| Compound | Space group | Method | Average volume per atom [Å³ per atom] |
|---|---|---|---|
| K2N3 | Fdd2 | r2SCAN+rVV10 | 33.3 |
| C12H13NO4 | P-1 | r2SCAN+rVV10 | 8.9 |
| orthorhombic ThKBr5 | Cmcm | r2SCAN+rVV10 | 35.5 |
| La2TaIr3Si4 | P-4m2 | r²SCAN | 18.3 |
| ZrMnNiAl5 | I4mm | r²SCAN | 15.0 |
| orthorhombic C9H7NS | P212121 | r2SCAN+rVV10 | 10.4 |
| monoclinic NpRh2Cs2S6 | C2/m | r2SCAN+rVV10 | 25.1 |
| BaSb | P-62m | r2SCAN+rVV10 | 42.9 |
| NaPu2Cl6 | P42/mnm | r2SCAN+rVV10 | 29.7 |
| rhombohedral Pb2TlLiCl6 | R3 | r2SCAN+rVV10 | 29.1 |
| monoclinic C14H15NO3 | P21 | r2SCAN+rVV10 | 9.0 |
| tetragonal PtPdSrGe2 | P4/nmm | r²SCAN | 19.7 |